Computed values

Formula & Case & Theory & Remark & Result \\
\hline
a free-standing (001) film of 6 cation layers cut from monoclinic (P21/c) ZrO2 & with 1 H2O taken up on each face per 27 Å² cell & HSE06 on r²SCAN+rVV10 geometries & not checked against measurements; sensitive to the arrangement of H & magnitude of the difference between its faces' vacuum levels 0.00 eV; change in ionisation energy from the bare film (from the bulk band edge, mean of both faces) -0.53 eV \\
substrate-free HfO2 film 5 cation layers thick, cut parallel to the (111) plane of the monoclinic P21/c crystal & 1 HF(ads) per side per cell, cell area 49 Å² & PBEsol on r²SCAN+rVV10 geometries & not checked against measurements; sensitive to the arrangement of H & magnitude of the difference between its faces' vacuum levels 0.00 eV \\